## In3Ga3P4As2 (Pmm2), neutral P-on-As antisite (next to 4 In), 24-atom cell
PBEsol results
calculated widest DOS gap near the Fermi level EF: 0.514 eV
calculated energy separation between the highest filled and lowest empty states: 0.514 eV

## TaCo4Al5 (P4/mmm), (110) surface, 8.0 Å film
vdW-DF-cx results
remark: doubtful: it includes the strain energy of another functional's geometry
surface energy σ: 2.53 J m⁻²

## OsSi₂ (Cmce), Rh(Os) (site 2 of 2), 1 in every 8 substituted
r²SCAN results
substitution energy: 0.63 eV

## Ni₃Sb₂As₂ (P2₁/c), (010) face, thickness t = 9.5 Å
r²SCAN results
work function φ: 4.77 eV

## Y3PtIn5 (P-62m), (10-10) surface, 19.2 Å film
r²SCAN results
surface energy σ: 1.04 J m⁻²

## NiV₂S₄ (C2/m), (010) face, thickness t = 6.3 Å
r²SCAN results
work function φ: 5.20 eV

## Y₅CN₄ (R3̄m), (112̄0) face, thickness t = 3.4 Å
HISS results
remark: doubtful: the k-points may have missed a band edge, or a crossing of bands
electron affinity χ: 2.15 eV

## Zn₂SiO₄ (P3̄m1)
HSE12 results
calculated widest DOS gap near the Fermi level EF: 4.861 eV
calculated energy separation between the highest filled and lowest empty states: 4.861 eV
experiment: Zn2SiO4 (willemite, R-3): band gap = 5.4 eV

## Ti₃Rh₄Au (R3̄m)
PBEsol results
D(E) averaged from about 0.4 eV below to about 0.4 eV above EF: 0.777 states/eV per atom

## InCu₃O₂ (Cmce), (110) face, thickness t = 9.2 Å
PBEsol results
ionization potential: 4.70 eV

## Ba₂VO₄ (P2₁/c), P(O) (site 3 of 4), 1 in every 16 substituted
r²SCAN results
net μ_spin per cell: 2.999 Bohr magnetons
highest spin moment of any atom: 0.742 Bohr magnetons

## TaW₂S₅Se (Cm)
HSE06+D3(BJ) results
compression modulus: 73 GPa

## ZrSeTe (P63mc), sheet, 3 layers
r²SCAN results
remark: doubtful: the gap is so narrow that the bands may be crossed or inverted
calculated minimum direct band gap: 0.645 eV

## YAg₇Al₅ (C2), neutral Ag(Al) (site 3 of 3), supercell size: 26 atoms
HSE06 results
D(E) averaged from about 0.4 eV below to about 0.4 eV above EF: 0.276 states/eV per atom

## CuAl7 (P4/mmm), Mn substituting for Cu, 1 in 8
HSE06 results
remark: doubtful
net μ_spin per cell: 4.052 Bohr magnetons

## CoSi4 (P3121), Fe substituting for Co, 1 in 6
vdW-DF-cx results
D(E) averaged from about 0.4 eV below to about 0.4 eV above EF: 0.229 states/eV per atom